Calculated properties

Compound & Symmetry & Method & Result & experiment \\
\hline
PtCdAs₂P₄ & Pnnn, orthorhombic & DFT-r2SCAN & formation energy from the elements -0.12 eV/atom & - \\
tetragonal aluminium sulphide & - & DFT-HSE06 & formation energy from the elements -1.21 eV/atom & Al2S3 (P61): formation enthalpy = -1.5 eV/atom (298 K, combustion microbomb calorimetry) \\
chalcopyrite GaAlP$_2$ & - & Slack's formula on r²SCAN's elastic constants & κ$_L$ (Slack, 300 K) 15.7 W/(m·K) & - \\
Mg$_3$W$_2$Mo$_3$N$_{10}$ & Cmcm & DFT-r2SCAN & volume per atom 10.8 Å³/atom & - \\